Calculated properties

Formula  Space group  Functional  Result
FeCoNi<sub>3</sub>  P4/mmm  r2SCAN meta-GGA  magnetization M 1.40 μB per atom
TaPdPt<sub>2</sub>  Pmmn  r2SCAN+rVV10  magnetization M 0.00 μB per atom
GeSi<sub>53</sub>  F-43m  HSE06 hybrid DFT  ΔE<sub>f</sub> 0.00 eV/atom
Zn8Al15MoO32  R-3m  r2SCANh  ΔE<sub>f</sub> -2.85 eV/atom
Ta<sub>2</sub>Cr<sub>3</sub>Si  P6<sub>3</sub>/mmc  r2SCAN meta-GGA  compression modulus 256 GPa
Mo<sub>2</sub>AlC MAX phase  -  r2SCAN meta-GGA  G 128 GPa; Young modulus 319 GPa
InSiS3  P1  HSE06 hybrid DFT  calculated band gap E<sub>g</sub> 3.58 eV
Cu<sub>24</sub>Ti<sub>3</sub>IrMo<sub>4</sub>Se<sub>32</sub>  Cm  HSE06 hybrid DFT  calculated band gap E<sub>g</sub> 0.00 eV